Computed values

1. NaSrGaF6 in P312, no. 149, neutral F vacancy, cell size N_atoms = 27: r²SCAN+D4 net spin moment of the cell 1 μB, largest spin moment on one atom 0.145 μB
2. Al4NP2As in Pmm2, neutral P vacancy (site 1 of 2), 32-atom cell: SCAN (remark: doubtful: the moment doesn't fit the electron count, so bands are partly filled on this k-mesh) net spin moment of the cell 0.853 μB, largest spin moment on one atom 0.057 μB
3. ceria (cerium dioxide), substitutional C impurity at the O site, doped with 6.25% carbon: PBEsol+D3(BJ) net spin moment of the cell 2 μB, largest spin moment on one atom 0.446 μB
4. AlPO4 (aluminium phosphate) in Cmcm, no. 63, substitutional Ge impurity at the P site, 1 of 8 replaced: vdW-DF2 net spin moment of the cell 1.003 μB, largest spin moment on one atom 0.246 μB
5. YSc6GaN8 in Pmm2, no. 25, neutral Sc vacancy (site 5 of 6), cell size N_atoms = 32: PBEsol (remark: doubtful) net spin moment of the cell 0.351 μB, largest spin moment on one atom 0.097 μB
6. CsLi2H3O3 in P2_1/m, no. 11, substitutional P impurity at the O site (site 2 of 3), doped with 8.33% phosphorus: r2SCAN net spin moment of the cell 1 μB, largest spin moment on one atom 0.114 μB
7. MgSiO3 post-perovskite in Cmcm, Ag substituting for Mg, 1 in 12: PBEsol net spin moment of the cell 1 μB, largest spin moment on one atom 0.405 μB
8. orthorhombic strontium stannate in Pnma, no. 62, substitutional Cr impurity at the Sn site, 1 of 8 replaced: PBEsol net spin moment of the cell 2 μB, largest spin moment on one atom 1.715 μB